Computed values

r2SCAN gives Si at the Σ3 (111)[1-10] symmetric tilt grain boundary in bcc Ta (one solute atom per 0.76 nm²) (remark: not checked against measurements; the host has moments that may be an artifact) an E_seg^FS (substitutional site in bulk Ta → most stable site on either fracture surface, negative = bound) of -1.56 eV.